First-principles data

AgAlIrMg (F4̄3m) was studied in MACE-MPA-0 (machine-learned potential), where its shear modulus (Hill average) equals 42.38 GPa, its Young's modulus (Hill average) equals 114.5 GPa, its elastic constant C11 equals 157.5 GPa, its elastic constant C12 equals 112.5 GPa, its elastic constant C44 equals 64.69 GPa and its Poisson's ratio (Hill average) equals 0.350.